Q: What does r2SCAN-L give for CoPt2 (space group Immm) (on the lattice of RhPt2)?
A: The net magnetic moment μ is 0.9 Bohr magnetons per atom.

Task: estimate the GGA-PBEsol result for VSiW (space group I4mm).
Answer: volume 14 Å^3/atom